DFT results

| Formula | Case | Functional | Remark | Electron Schottky barrier shift (positive if the effective work function rises) [eV] |
|---|---|---|---|---|
| substitutional Y on the Hf site in the TiN(001)/m-HfO$_{2}$(010)/TiN(001) metal–insulator–metal stack | 2.8 Å from the outermost electrode plane at interface 1, site bonded to 7 O, 9.4×10¹³ cm⁻² | r2SCAN | one site in one model; only its sign was checked against measurements | 0.25 |